Simulation summary

PtIrRuMo₃ (Amm2) | r2SCAN | N(E) within ~0.4 eV of EF 0.755 states/eV per atom
Ca5Cd4Sn (P4/mmm) | r2SCAN+SOC (remark: doubtful: it includes the strain energy of another functional's geometry) | enthalpy of formation -0.44 eV/atom
Bi₅InSr₂ (Cmmm) | r2SCAN | longest center-to-vertex distance in the Sr coordination polyhedron 3.681 angstrom
Mn₄TaTi₃ (Pmmm) | HSE06 | N(E) within ~0.4 eV of EF 0.908 states/eV per atom